First-principles data

Formula & Space group & Case & Method & Remark & Cell volume per atom [A^3/atom] \\
\hline
Zr6N & P-31m & [11-20] axis strained uniaxially by +0.5% & DFT-PBEsol & - & 20 \\
krypton & R-3m & - & PET-OMat-S+D3(BJ) (machine-learned potential) & - & 52 \\
La2SbSe & Fd-3m & - & DFT-PBEsol & - & 30 \\
AgPtIn3 & P2/m & - & DFT (r2SCAN) & - & 21 \\
Pb3Sn3S4Se2 & C2/m & - & PET-MAD-S 1.6 (machine-learned potential) & - & 27 \\
Mg3Cd3Se4Te2 & P3m1 & - & DFT (r2SCAN) & - & 30 \\
ZnHg4Se2Te3 & I-4m2 & - & Stillinger-Weber (force field) & - & 30 \\
LaNiO6Br & P312 & spins parallel & DFT-PBEsol & - & 13 \\
MgBe2Zn2S5 & R3m & - & SevenNet-l3i5 (machine-learned potential) & - & 18 \\
Au6Mn5 & Immm & under an applied pressure of 16 GPa & DFT-PBEsol & - & 15 \\
HfFe2B2 & I4/mmm & - & DFT-PBEsol & - & 10 \\
Rh3AgCu2Al2 & Pmmm & [010] axis strained uniaxially by -0.8% & SevenNet-0 (machine-learned potential) & - & 14 \\
Co2PtAl4 & C2/m & R-3m site ordering, fraction of unlike pairs = 100% & DFT (r2SCAN) & - & 13 \\
MnCo2Ga3 & P4/mmm & - & SevenNet-0 (machine-learned potential) & doubtful: it relaxed to a cell whose proportions differ from the given one's by over 8% & 12 \\
Ta2W3N5 & Amm2 & at 5 GPa & DFT (r2SCAN) & - & 10 \\
GeSnSTe & P4/mmm & under an applied pressure of 6 GPa & MACE-MPA-0 (machine-learned potential) & - & 24 \\